Computed values

crystal; space group; functional; remark; energy relative to the I-4 phase [meV/atom]
defect stannite ZnIn2Se4; -; PBEsol+D3; -; 4.64
LiH2N; Pccn; PBE+D3; doubtful: it includes the strain energy of another functional's geometry; 18.82